Computed values

[RPBE on r2SCAN+rVV10 geometries] ferroelectric orthorhombic (Pca2_1) Hf0.5Zr0.5O2(111) sandwiched between short-circuited Rh(111) electrodes, 6 cation planes thick, ordered alloy, fcc Rh strained to fit the film, abrupt single-domain model, polarization counted from cubic fluorite, with 1/2 N added for each outermost cation at its top interface, polarized toward the top interface (remark: not checked against measurements; includes any change in the interface's reconstruction): energy relative to the stoichiometric interface (N2 reference at 0 K, uncorrected) = 0.33 eV per N added
[r²SCAN] amorphous InGaZnO_x (In/Ga/Zn molar ratio 2/1/2), O atom (bonded to 1 In, 1 Ga and 1 Zn at 1.86 to 2.07 Å), melt-quench model no. 6, without defects (remark: such values missed their lab check; a learned potential made the glass): NQCC C_Q for ¹⁷O = 5.75 MHz, EFG asymmetry parameter η = 0.49
[DD-PBE0 on HSE06 geometries] hexagonal La2O3, defect pair of an O monovacancy and Al substituting for La, charge -2, spin 1, on the O site with 4 La at a mean 2.39 Å, about C1 symmetry, nucleus: La with 7 O at 2.32 to 2.73 Å, 6.76 Å from the atom with the most spin (remark: the ground state is unsure; probably depends on the cell's size): atomic spin population (Voronoi partitioning) = 0.008 electrons
[r2SCAN on r2SCAN+rVV10 geometries] unsupported (-111) nanosheet comprising 6 cationic layers of m-ZrO2 (P21/c), 2 H2O per face per 44 Å² cell, 2 Al_Zr and 1 O vacancy, second-layer cation dopants (remark: not checked against measurements): energy to dissolve Al from α-alumina, with the displaced host cations forming monoclinic ZrO2 = 1.081 eV per Al
[r2SCAN with HSE06 band edges + a polaron self-interaction correction] ordered In0.25Al0.75As in P-43m, Cu substituting for In, ordered alloy (remark: such peaks were too low in GaN; this method missed its lab check on levels): vertical emission energy for radiative electron capture by the -1 state = 0.77 eV
[transition-state theory with Eckart tunneling on r2SCAN-D4//ωB97X-D3(BJ)] bimolecular oxidative-addition reaction between RuCl2(CO)2(g) and H2O(g) producing RuH(OH)Cl2(CO)2(g) (remark: the same calculation in ωB97M-V missed its lab check on rates; may be far slower at low pressure; the pair may be trapped as a complex): log10 k at 100 °C (high-pressure limit, k in cm³ molecule⁻¹ s⁻¹) = -29.0, log10 k at 200 °C (high-pressure limit, k in cm³ molecule⁻¹ s⁻¹) = -25.7, log10 k at 300 °C (high-pressure limit, k in cm³ molecule⁻¹ s⁻¹) = -23.5, log10 k at 400 °C (high-pressure limit, k in cm³ molecule⁻¹ s⁻¹) = -21.9
[RPBE + harmonic transition-state theory on rescaled rev-vdW-DF2 geometries and vibrations] migration of the N atom from a deeper site toward the Al-terminated (110) surface of Al3Ti, 1.4 N/nm², most stable site at 2.15–5 Å depth → most stable site at depth ≤ 2.15 Å (remark: not checked against measurements): lg(k/s⁻¹) at 200 °C = 0.8, lg(k/s⁻¹) at 300 °C = 2.9, lg(k/s⁻¹) at 400 °C = 4.4
[rev-vdW-DF2] bare Ag(111), ordered monolayer of the phosphonic acid C11H25O4P (R-PO(OH)2 → RPO3H* + ½ H2, R = 11-hydroxyundecyl), 3.47 molecules per nm², 1 per cell (remark: not checked against measurements): ΔE_rxn per molecule (vs uncoated surface + gas, negative if favourable) = -1.97 eV, area-normalised energy of reaction between the uncoated substrate and the vapour (negative when exothermic) = -6.9 eV/nm², work function of the surface without the monolayer = 4.81 eV